DFT results

Task: estimate the r2SCAN result for Ce3Si2S8Br (C2/c).
Answer: 4p orbital population per Br atom (occupied states) 5.4 and bromine 4p band centre (filled states only, valence band top at zero) -2.62 eV

Q: What does r2SCAN give for AlLa2Pd9 (Cmmm, orthorhombic)?
A: The 3p orbital population per Al atom (occupied states) is 2.0 and the Al 3p-band center vs. EF (occupied states) is -3.29 eV.